Computed values

According to BEEF-vdW, GeSnC [Imma] (remark: doubtful: it includes the strain energy of another functional's geometry) has a total-energy difference E − E(ordered I41md) of -196.1 meV per atom.